{"compound": "Pb₂SO", "space_group": "No. 26", "method": "DFT-LDA", "remark": "doubtful: it includes the strain energy of another functional's geometry", "alloy formation enthalpy from the Pbcm parent compounds PbO and PbS [meV per atom]": 164.8}